compound, space group, system, theory, remark, "lattice thermal conductivity κ_L (300 K, 1e17 defects/cm³) [W/m·K]", "k_L (300 K, defect conc. 1e18 cm⁻³) [W/m·K]", κ_lat(300 K) at a defect concentration of 1×10¹⁹ cm⁻³ [W/m·K], lattice thermal conductivity at 300 K for a defect concentration of 1 × 10²⁰ cm⁻³ [W/m·K]
3C-SiC, F-43m, "H on C's site, charge +3, no free-carrier scattering", r2SCAN + T-matrix and Boltzmann transport, "this method missed its lab check on dopants that give free carriers; the defect's scattering is probably a little low; rough, as an atom is too loosely held to be harmonic", 501, 475, 365, 180